Calculated properties

formula, space group, functional, result
Cu2BeSnSe4, I-4, r2SCAN, Cu root mean square displacement (1D RMSD) at 0 K 0.053 Å; Be root mean square displacement (1D RMSD) at 0 K 0.071 Å; Sn root mean square displacement (1D RMSD) at 0 K 0.038 Å; Se root mean square displacement (1D RMSD) at 0 K 0.042 Å
tetragonal AgAl₅Se₈, "P4̄2m, No. 111", r²SCAN+rVV10, Ag root mean square displacement (1D RMSD) at 0 K 0.053 Å; Al root mean square displacement (1D RMSD) at 0 K 0.053 Å; Se root mean square displacement (1D RMSD) at 0 K 0.044 Å
tetragonal Mn₂FeF₆, "P4₂/mnm, No. 136", r²SCAN+U, Mn root mean square displacement (1D RMSD) at 0 K 0.045 Å; Fe root mean square displacement (1D RMSD) at 0 K 0.044 Å; F root mean square displacement (1D RMSD) at 0 K 0.067 Å
phosgenite (Pb₂(CO₃)Cl₂), -, r2SCAN, Pb root mean square displacement (1D RMSD) at 0 K 0.042 Å; C root mean square displacement (1D RMSD) at 0 K 0.055 Å; O root mean square displacement (1D RMSD) at 0 K 0.067 Å; Cl root mean square displacement (1D RMSD) at 0 K 0.068 Å
tetragonal Zn₃WN₄, "I4̄2m, No. 121", r2SCAN, Zn root mean square displacement (1D RMSD) at 0 K 0.042 Å; W root mean square displacement (1D RMSD) at 0 K 0.026 Å; N root mean square displacement (1D RMSD) at 0 K 0.052 Å
BaRh2P2, I4/mmm, r2SCAN, Ba root mean square displacement (1D RMSD) at 0 K 0.041 Å; Rh root mean square displacement (1D RMSD) at 0 K 0.035 Å; P root mean square displacement (1D RMSD) at 0 K 0.048 Å
cubic PdP₃, "Im3̄, No. 204", r2SCAN, Pd root mean square displacement (1D RMSD) at 0 K 0.034 Å; P root mean square displacement (1D RMSD) at 0 K 0.047 Å
Ba5Al5Pb, P-6m2, r2SCAN, Ba root mean square displacement (1D RMSD) at 0 K 0.045 Å; Al root mean square displacement (1D RMSD) at 0 K 0.060 Å; Pb root mean square displacement (1D RMSD) at 0 K 0.042 Å
orthorhombic LiNdTi₂O₆, "Pmc2₁, No. 26", r2SCAN, Li root mean square displacement (1D RMSD) at 0 K 0.092 Å; Nd root mean square displacement (1D RMSD) at 0 K 0.031 Å; Ti root mean square displacement (1D RMSD) at 0 K 0.038 Å; O root mean square displacement (1D RMSD) at 0 K 0.055 Å
InSiP3, Pnma, r2SCAN, In root mean square displacement (1D RMSD) at 0 K 0.043 Å; Si root mean square displacement (1D RMSD) at 0 K 0.048 Å; P root mean square displacement (1D RMSD) at 0 K 0.048 Å
GaAl3O6, R-3, r2SCAN, Ga root mean square displacement (1D RMSD) at 0 K 0.034 Å; Al root mean square displacement (1D RMSD) at 0 K 0.041 Å; O root mean square displacement (1D RMSD) at 0 K 0.048 Å
InAsO4, Pnma, r2SCAN, In root mean square displacement (1D RMSD) at 0 K 0.036 Å; As root mean square displacement (1D RMSD) at 0 K 0.035 Å; O root mean square displacement (1D RMSD) at 0 K 0.059 Å
CeB4O6(OH)2Cl, Cc, r²SCAN+U, Ce root mean square displacement (1D RMSD) at 0 K 0.034 Å; H root mean square displacement (1D RMSD) at 0 K 0.145 Å; B root mean square displacement (1D RMSD) at 0 K 0.052 Å; O root mean square displacement (1D RMSD) at 0 K 0.056 Å; Cl root mean square displacement (1D RMSD) at 0 K 0.057 Å
MgSc₂S₄ thiospinel, -, r2SCAN, Mg root mean square displacement (1D RMSD) at 0 K 0.058 Å; Sc root mean square displacement (1D RMSD) at 0 K 0.048 Å; S root mean square displacement (1D RMSD) at 0 K 0.051 Å
cubic Ta₄Ni₂N, "Fd3̄m, No. 227", r2SCAN, Ta root mean square displacement (1D RMSD) at 0 K 0.027 Å; Ni root mean square displacement (1D RMSD) at 0 K 0.039 Å; N root mean square displacement (1D RMSD) at 0 K 0.048 Å
orthorhombic LaMg₂Pd, "Cmcm, No. 63", r2SCAN, La root mean square displacement (1D RMSD) at 0 K 0.041 Å; Mg root mean square displacement (1D RMSD) at 0 K 0.061 Å; Pd root mean square displacement (1D RMSD) at 0 K 0.044 Å